## ditungsten carbide (space group P-31m), Re_W center, rich limits from the elemental reference phases or the onset of spontaneous vacancy formation, neglecting secondary compound phases
optB86b-vdW on r2SCAN geometries results
remark: not checked against measurements
solution energy (W-rich, Re from bulk Re): 0.51 eV
solution energy (C-rich, Re from bulk Re): 0.43 eV

## V2N (space group P-31m), interstitial B, most stable site, B taken from α-rhombohedral B
r2SCAN+rVV10 on rescaled r2SCAN geometries results
remark: not checked against measurements; the lowest interstitial has a host atom off its site, which may take a high barrier to reach; in the undisturbed crystal it would dissolve less, bind to vacancies more strongly and perhaps move faster
solution energy (without zero-point energy): 0.62 eV

## vanadium nitride (space group P-6m2), Pd_V center, rich limits from the elemental reference phases or the onset of spontaneous vacancy formation, neglecting secondary compound phases
optB86b-vdW on r2SCAN geometries results
remark: not checked against measurements
solution energy (V-rich, Pd from bulk Pd): 5.41 eV
solution energy (N-rich, Pd from bulk Pd): 2.67 eV

## iridium monosilicide (space group Pnma), Nb_i center
r²SCAN results
remark: not checked against measurements; it pushes an atom of Ir off its site
solution energy (against bulk Nb): 2.14 eV

## dititanium nitride (space group P42/mnm), I bound to the N vacancy, I with 8 Ti and 3 N neighbours, host Ti off its lattice sites, vacancy formation included, μ_I from I2 gas, μ_N from elemental N
r²SCAN results
remark: not checked against measurements
solution energy (without zero-point energy): 10.15 eV
solution energy (with zero-point energy): 10.18 eV

## Ti2AlC (space group P63/mmc), interstitial W
PBEsol on r2SCAN geometries results
remark: not checked against measurements; a lower, disordered structure isn't counted; it pushes an atom of Ti off its site
solution energy (against bulk W): 2.58 eV

## tungsten carbide (space group P-6m2), Pt_W center, rich limits from the elemental reference phases or the onset of spontaneous vacancy formation, neglecting secondary compound phases
RPBE on r2SCAN geometries results
remark: not checked against measurements
solution energy (W-rich, Pt from bulk Pt): 3.22 eV
solution energy (C-rich, Pt from bulk Pt): 2.82 eV

## Mo3Al (space group Pm-3n), Re on Mo's site, rich limits set by the pure elements or spontaneous vacancies, ignoring other compounds
r²SCAN results
remark: not checked against measurements
solution energy (Mo-rich, Re from bulk Re): 0.03 eV
solution energy (Al-rich, Re from bulk Re): -0.31 eV

## nickel monosilicide (space group Pnma), O_i center, ground-state configuration, O adjacent to 1 Si and 3 Ni, for H2O reacting to give dissolved O and free H2
r²SCAN results
remark: not checked against measurements
solution energy (without zero-point energy): 2.49 eV
solution energy (with zero-point energy): 2.28 eV

## an extra Mg atom in borosilicate glass with four B to 15 Si, charge +1, Fermi level at mid-gap, mean over cells' lowest sites
r2SCAN+rVV10 on r2SCAN geometries results
remark: not checked against measurements; the glass is a bond-switching model
solution energy (against bulk Mg): 0.51 eV
solution energy (against a free Mg atom): -1.30 eV

## trimolybdenum silicide (space group Pm-3n), C bound to the Si vacancy, vacancy creation plus C insertion beside 6 Mo, CH4 dissociating to supply C and give off H2, removed Si at the pure element's chemical potential
PBEsol on rescaled r2SCAN geometries results
remark: not checked against measurements
solution energy (without zero-point energy): 6.01 eV
solution energy (with zero-point energy from r2SCAN): 5.40 eV

## Al3Ni2 (space group P-3m1), Ar bound to the Al vacancy, the lowest of the inequivalent Al sites, Ar next to 5 Al and 2 Ni, host Ni displaced off the lattice sites, including the vacancy's formation, Ar taken from Ar gas, removed Al referred to the pure element
r²SCAN results
remark: not checked against measurements
solution energy (without zero-point energy): 6.50 eV
solution energy (with zero-point energy): 6.53 eV

## niobium trialuminide (space group I4/mmm), La_Al center, most stable of the symmetry-inequivalent sites
RPBE on r2SCAN geometries results
remark: not checked against measurements
solution energy (against bulk La and bulk Al): 3.04 eV

## interstitial In in amorphous La2O3, q = +3, EF = Eg/2 above the VBM, average of the lowest-energy sites of all cells
HSE06 on r2SCAN geometries results
remark: not checked against measurements; a learned potential made the glass; the glass settled further in some cells; this method may prefer other sites
solution energy (against a free In atom): -2.47 eV

## Ti2CN (space group I41/amd), In on C's site, an ordered alloy
PBEsol on r2SCAN geometries results
remark: not checked against measurements
solution energy (against bulk In and diamond): 8.13 eV

## TiSi2 (space group Cmcm), N trapped at a vacancy of Ti, N next to 3 Si and 1 Ti, including the vacancy's formation, N taken from NH3 with release of H2, removed Ti referred to the pure element
r2SCAN+rVV10 on rescaled r2SCAN geometries results
remark: not checked against measurements
solution energy (without zero-point energy): 3.94 eV
solution energy (with zero-point energy from r2SCAN): 3.53 eV